DFT results

[SevenNet-0 (machine-learned potential)] Zr₂TiMoN₄ (space group I4/mmm, #139): lowest optical phonon frequency at Γ (imaginary shown as negative) = -32.20 cm^-1
[r2SCAN meta-GGA] delafossite YCuO₂ (space group R3̄m, #166), +3% shear strain between [11-20] and [1-100]: lowest optical phonon frequency at Γ (imaginary shown as negative) = 122.4 cm^-1
[MACE-MPA-0 (machine-learned potential)] SrScAs (space group P4/nmm, #129): lowest optical phonon frequency at Γ (imaginary shown as negative) = 56.96 cm^-1
[DFT (PBEsol)] MgV₂Ga₄ (space group I4/mmm, #139): lowest optical phonon frequency at Γ (imaginary shown as negative) = 105.3 cm^-1, basal-plane ρ_e-ph at 300 K = 34.05 μΩ·cm, c-axis ρ_e-ph at 300 K = 19.93 μΩ·cm, e-ph coupling constant = 0.323, electron mean free path λ (300 K) = 5.918 nm
[SevenNet-l3i5 (machine-learned potential)] TaCo₂B₂ (space group I4/mmm, #139), -1.5% biaxial strain in the (110) plane: lowest optical phonon frequency at Γ (imaginary shown as negative) = 141.7 cm^-1
[r2SCAN meta-GGA] B₄N₂PAs (space group R3m, #160), +2.4% uniaxial strain along [11-20], other dimensions held: lowest optical phonon frequency at Γ (imaginary shown as negative) = 158.8 cm^-1
[SevenNet-0 (machine-learned potential)] In₂Si₂S₃O₃ (space group P1, #1): lowest optical phonon frequency at Γ (imaginary shown as negative) = 39.18 cm^-1
[DFT (PBEsol)] Co₂N (space group Pnnm, #58), +1.6% biaxial strain in the (001) plane: lowest optical phonon frequency at Γ (imaginary shown as negative) = 99.83 cm^-1
[r2SCAN meta-GGA] YRh₂PtB (space group P4/mmm, #123): lowest optical phonon frequency at Γ (imaginary shown as negative) = 77.98 cm^-1
[r2SCAN meta-GGA] SrTiO₃ (space group R3c, #161): lowest optical phonon frequency at Γ (imaginary shown as negative) = 25.40 cm^-1, average high-frequency dielectric constant = 5.489, static refractive index n(0) averaged over directions = 2.343, birefringence (n_e − n_o) = -0.030; vs experiment: SrTiO3 (cubic, Pm-3m): refractive index = 2.409 (at 589 nm, synthetic); SrTiO3 (perovskite, Pm-3m): electronic permittivity = 5.2; SrTiO3 (phase not stated): size of the birefringence = 0.0024 (single crystal, fully 18O-substituted, approximate low-temperature maximum, under 1.40 kV/cm along [110], rotating analyzer)
[r²SCAN+D3(BJ)] OsOCl₂ (space group Immm, #71): lowest optical phonon frequency at Γ (imaginary shown as negative) = 143.9 cm^-1
[DFT (PBEsol)] ZrNb₂W₃ (space group P4/mmm, #123), on the lattice of MoNb2W3: lowest optical phonon frequency at Γ (imaginary shown as negative) = 70.72 cm^-1